First-principles data

We ran rev-vdW-DF2 on Ti15WSn4C8P4 (space group P3m1) and found that its average DOS within approximately ±0.4 eV of the Fermi level is 0.398 states/eV per atom.